DFT results

The (11-20) surface plane of zinc rhenium fluoride (ZnReF6) in R-3 (5.2-Å-thick slab) was studied in SevenNet-l3i5 (machine-learned potential), where its surface formation energy equals 0.63 J/m².
The (010) surface plane of intermetallic V2Ru2Ga in Cmcm (10.6-Å-thick slab) was studied in HISS (remark: doubtful: it includes the strain energy of another functional's geometry), where its surface formation energy equals 3.85 J/m².